Calculated properties

[DFT (r2SCAN)] one oxygen atom introduced into the amorphous Cu50Zr50 structure, mean over cells (remark: not checked against measurements; a learned potential made the glass): zero-point correction to the activation energy of permeation (from triplet O2 gas) = 0.01 eV